Simulation summary

| Crystal | System | Method | Remark | Result |
|---|---|---|---|---|
| threefold-coordinated Si atom with one dangling bond and three Si neighbours, near the interface between HfSiO4 and Si(001) | 0.5 Å into the Si from interface 2, the lower (001) face of Si against HfSiO4, total charge 0, reaction: Si• + HF → Si-F + H | LC-ωPBE + transition-state theory with a kT/h prefactor | one path at one site in one model; the released atom ends up bonded, not free; not checked against measurements | log10(kf/s⁻¹) with zero-point energy correction at 125 °C -5.7; log10(kf/s⁻¹) with zero-point energy correction at 400 °C 2.1; log10 of the backward rate constant in s⁻¹, including ZPE correction, at 125 °C -9.6; log10 of the backward rate constant in s⁻¹, including ZPE correction, at 400 °C -0.2 |
| near-interface Ga dangling bond backed by three N, SiO2 on the polar faces of GaN | 0.7 Å into the GaN from interface 1, the Ga face, (0001), of GaN against SiO2, total charge 0, reaction: Ga-H → bare Ga + H on a nearby anion | HISS + transition-state theory with a kT/h prefactor | one path at one site in one model; more than one step, with one saddle converged; not checked against measurements | log10(kf/s⁻¹) with zero-point energy correction at 125 °C -20.8; log10(kf/s⁻¹) with zero-point energy correction at 400 °C -6.8; log10 of the backward rate constant in s⁻¹, including ZPE correction, at 125 °C 6.3; log10 of the backward rate constant in s⁻¹, including ZPE correction, at 400 °C 9.2 |
| V_O near the a-HfO2/1L-WSe2 interface | 1.5 Å into the amorphous HfO2 from interface 2, total charge +1, reaction: H in the O vacancy → the vacancy + H on a nearby anion | HISS + transition-state theory with a kT/h prefactor | one path at one site in one model; may include a change elsewhere in the stack; not checked against measurements | log10(kf/s⁻¹) with zero-point energy correction at 125 °C -17.3; log10(kf/s⁻¹) with zero-point energy correction at 400 °C -4.7; log10 of the backward rate constant in s⁻¹, including ZPE correction, at 125 °C 7.1; log10 of the backward rate constant in s⁻¹, including ZPE correction, at 400 °C 9.7 |
| 2Al+1Ga-backed N dangling-bond trap near SiO2 on polar-face Al0.25Ga0.75N | 0.8 Å into the Al0.25Ga0.75N from interface 2, the N face, (000-1), of Al0.25Ga0.75N against SiO2, total charge 0, reaction: N-H → bare N + H on a nearby anion | r²SCAN + transition-state theory with a kT/h prefactor | one path at one site in one model; not checked against measurements | log10(kf/s⁻¹) with zero-point energy correction at 125 °C -0.5; log10(kf/s⁻¹) with zero-point energy correction at 400 °C 5.2 |
| regular O atom near the interface of SiO2 on Si0.75Ge0.25(001) strained to Si | 0.2 Å into the Si0.75Ge0.25 from interface 2, total charge +1, reaction: H in a bond of the channel → H on the interface's O | HISS + transition-state theory with a kT/h prefactor | one path at one site in one model; more than one step, with one saddle converged; not checked against measurements | log10(kf/s⁻¹) with zero-point energy correction at 125 °C -8.6; log10(kf/s⁻¹) with zero-point energy correction at 400 °C 0.4; log10 of the backward rate constant in s⁻¹, including ZPE correction, at 125 °C -7.3; log10 of the backward rate constant in s⁻¹, including ZPE correction, at 400 °C 1.2 |
| an N vacancy near the interface of Si3N4 on the polar faces of Al0.25Ga0.75N | 1.8 Å into the amorphous Si3N4 from interface 2, the N face, (000-1), of Al0.25Ga0.75N against Si3N4, total charge +2, reaction: H in the N vacancy → the vacancy + H on a nearby anion | r²SCAN + transition-state theory with a kT/h prefactor | one path at one site in one model; not checked against measurements | log10(kf/s⁻¹) with zero-point energy correction at 125 °C -24.9; log10(kf/s⁻¹) with zero-point energy correction at 400 °C -9.2; log10 of the backward rate constant in s⁻¹, including ZPE correction, at 125 °C -0.5; log10 of the backward rate constant in s⁻¹, including ZPE correction, at 400 °C 5.2 |
| •Si≡C3 defect near the interface of SiO2 on polar-face 4H-SiC in model 3 | 0.6 Å into the 4H-SiC from interface 1, the Si face, (0001), of 4H-SiC against SiO2, total charge 0, reaction: Si-H → bare Si + H on a nearby anion | HSE06 + transition-state theory with a kT/h prefactor | one path at one site in one model; this method missed its lab check | log10(kf/s⁻¹) with zero-point energy correction at 125 °C -27.5; log10(kf/s⁻¹) with zero-point energy correction at 400 °C -10.7 |
| threefold-coordinated Ge atom with one dangling bond and three Ge neighbours, near the interface between GeO2 and Ge(001) | 0.9 Å into the Ge from interface 1, total charge 0, reaction: Ge-H → bare Ge + H on a nearby anion | HISS + transition-state theory with a kT/h prefactor | one path at one site in one model; not checked against measurements | log10(kf/s⁻¹) with zero-point energy correction at 125 °C 2.9; log10(kf/s⁻¹) with zero-point energy correction at 400 °C 7.2 |
| a Si dangling bond (backed by two Si and one O) near the interface of HfO2 on Si(001) | 0.4 Å into the Si from interface 1, the upper (001) face of Si against HfO2, total charge -1, reaction: Si-H + H in a bond of the channel → bare Si + H2 | r²SCAN + transition-state theory with a kT/h prefactor | one path at one site in one model; the bonds that change differ from those named; the same calculation in HSE06 missed its lab check | log10(kf/s⁻¹) with zero-point energy correction at 125 °C 0.6; log10(kf/s⁻¹) with zero-point energy correction at 400 °C 5.8; log10 of the backward rate constant in s⁻¹, including ZPE correction, at 125 °C 7.0; log10 of the backward rate constant in s⁻¹, including ZPE correction, at 400 °C 9.7 |
| single nitrogen vacancy near the interface of fully strained Al0.25Ga0.75N on (0001)-oriented GaN | 1.6 Å into the GaN from interface 1, the Ga face, (0001), of GaN against Al0.25Ga0.75N, total charge +2, reaction: H in the N vacancy → the vacancy + H on a nearby anion | r²SCAN + transition-state theory with a kT/h prefactor | one path at one site in one model; not checked against measurements | log10(kf/s⁻¹) with zero-point energy correction at 125 °C -16.1; log10(kf/s⁻¹) with zero-point energy correction at 400 °C -4.0; log10 of the backward rate constant in s⁻¹, including ZPE correction, at 125 °C 3.8; log10 of the backward rate constant in s⁻¹, including ZPE correction, at 400 °C 7.7 |
| single oxygen vacancy near the interface between (100)-oriented orthorhombic Hf0.5Zr0.5O2 and the amorphous SiO2 beneath it | 5.9 Å into the orthorhombic Hf0.5Zr0.5O2 from interface 1, total charge +2, reaction: H in the O vacancy + H on a nearby anion → the vacancy + H2 | HSE06 + transition-state theory with a kT/h prefactor | one path at one site in one model; the reactants have a lower arrangement; not checked against measurements | log10(kf/s⁻¹) with zero-point energy correction at 125 °C 1.9; log10(kf/s⁻¹) with zero-point energy correction at 400 °C 6.6 |
| germanium dangling bond with two Si back-bonds and one Ge back-bond near the SiO2/Si0.5Ge0.5(001) interface, Si0.5Ge0.5 relaxed | 1.4 Å into the Si0.5Ge0.5 from interface 1, total charge 0, reaction: Ge-Cl + H2O → Ge-OH + HCl | r²SCAN+rVV10 + transition-state theory with a kT/h prefactor | one path at one site in one model; an end point may not be fully relaxed; more than one step, with one saddle converged; not checked against measurements | log10(kf/s⁻¹) with zero-point energy correction at 125 °C 3.7; log10(kf/s⁻¹) with zero-point energy correction at 400 °C 7.7 |
| threefold-coordinated Ge atom with one dangling bond and three Ge neighbours, near the interface between SiO2 and Ge(001) | 1.1 Å into the Ge from interface 2, total charge 0, reaction: Ge• + H2O → Ge-OH + H | r²SCAN+rVV10 + transition-state theory with a kT/h prefactor | one path at one site in one model; the released atom ends up bonded, not free; a higher saddle may be missing; not checked against measurements | log10(kf/s⁻¹) with zero-point energy correction at 125 °C -6.9; log10(kf/s⁻¹) with zero-point energy correction at 400 °C 1.4; log10 of the backward rate constant in s⁻¹, including ZPE correction, at 125 °C 4.9; log10 of the backward rate constant in s⁻¹, including ZPE correction, at 400 °C 8.4 |
| near-interfacial oxygen vacancy in the SiO2/Si(001) system | 0.0 Å into the Si from interface 1, total charge 0, reaction: Si-Si + NH3 → Si-NH2 + H-Si | r²SCAN+rVV10 + transition-state theory with a kT/h prefactor | one path at one site in one model; the bonds that change differ from those named; may include a change elsewhere in the stack; more than one step, with one saddle converged; not checked against measurements | log10(kf/s⁻¹) with zero-point energy correction at 125 °C -10.1; log10(kf/s⁻¹) with zero-point energy correction at 400 °C -0.5; log10 of the backward rate constant in s⁻¹, including ZPE correction, at 125 °C -4.2; log10 of the backward rate constant in s⁻¹, including ZPE correction, at 400 °C 3.0 |